Calculated properties

HSE06+D3(BJ) gives C10H6O6 (C2/c) (at 1.5 GPa) a calculated minimum direct band gap of 3.345 eV and a direction-averaged hole mass mh (harmonic mean) of 2.543 m₀.

DFT-HSE06 gives Al₄B₃P₃As₄ (R3m, #160) (uniaxially strained by -0.75% along [0001]) a calculated minimum direct band gap of 1.314 eV.

DFT-PBEsol predicts that Co₄Mn₂SiGe (P4/mmm, #123) has a near-Fermi-level density of states (DOS, window half-width ≈ 0.2 eV) of 0.309 states/eV per atom, a spin polarization around the Fermi energy of 98.35 %, a Hill shear modulus of 109.9 GPa, a Young's modulus (Voigt–Reuss–Hill average) of 285.3 GPa, a stiffness matrix element C11 of 410.1 GPa and a stiffness matrix element C12 of 106.6 GPa.

PET-OMAD-S (machine-learned potential) predicts that intermetallic HfScZn₄ (P6₃mc, #186) (remark: without LO-TO splitting) has a top zone-centre optical mode of 264 1/cm.